{"compound": "gas-phase dissociation MoCl3(NCMe) → MoCl3 + MeCN", "system": "NCMe: acetonitrile", "method": "CCSD(T)//ωB97X-D3(BJ)", "remark": "not checked against measurements", "bond cleavage energy at 0 K [eV]": 0.75}
{"compound": "gas-phase dissociation NiH(iPr-amd) → Ni(iPr-amd) + H", "system": "iPr-amd: N,N'-diisopropylacetamidinato", "method": "r²SCAN-D4//ωB97X-D3(BJ)", "remark": "not checked against measurements", "bond cleavage energy at 0 K [eV]": 2.82}